bare (100)-oriented germanium surface with asymmetric dimers in a primitive (2×2) pattern, In atom (in C2H6In; bonded to 2 C, and to Ge of the surface) of reacted InMe3 (split into C2H6In (on Ge) and CH3 (on Ge)), coverage 0.78 per nm²; r²SCAN+rVV10 (remark: other products may be lower); bond length In-C 2.17 Å; bond length In-Ge (to the surface) 2.60 Å; height above the adsorbate-free surface's top heavy atom 1.5 Å